{"compound": "beta-Si3N4", "space_group": "P63/m", "system": "interstitial C, charge -1, spin 1/2, about Cs symmetry, nucleus: N with 1 C at 1.47 Å and 1 Si at 1.90 Å, part of the defect and with the most spin", "method": "HSE06", "isotropic ¹⁴N hyperfine coupling a [MHz]": 25.9, "axial ¹⁴N hyperfine coupling b (A∥ = a + 2b) [MHz]": 39.5, "quadrupole coupling eQVzz/h of ¹⁴N [MHz]": -5.21, "field-gradient asymmetry η": 0.25, "net spin on the atom (in its Voronoi cell) [electrons]": 0.805, "net s spin on the atom (in its PAW sphere) [electrons]": 0.019}